DFT results

When the etch step (*O)3Si(OH) + HF(g) + HF(g) → (*O)3SiF + HF(g) + H2O(g) (HF replacing OH, with a second HF as the proton's relay) on a-SiO2 (1.4 free OH nm⁻²) (initial coordination shell of the reacting Si: 4 O at 1.62, 1.64, 1.64 and 1.66 Å, scissile bond 1.62 Å, supercell area 1.45 nm²) is calculated with r2SCAN+rVV10 (remark: one patch of a glass that a learned potential made; one site of one small amorphous model; the surface is metastable, as it has a lower form), the vacuum-aligned HOMO level of the starting slab is -8.00 eV and the lowest unoccupied orbital energy of the initial slab on the absolute vacuum scale is -2.22 eV.
We ran r2SCAN+rVV10 on the etch step (*Si)(*SiH)2SiF + F2(g) → (*Si)(*SiH)SiF2 + *SiHF (F2 breaking the Si-Si chain bond) on hydrogen-terminated silicon (110) with one Si-H bond per top-layer atom (lateral cell size: 1.25 nm²) (remark: its k-points omit Γ, so the gap may be too wide) and found that its vacuum-aligned HOMO level of the starting slab is -5.45 eV and its lowest unoccupied orbital energy of the initial slab on the absolute vacuum scale is -3.37 eV.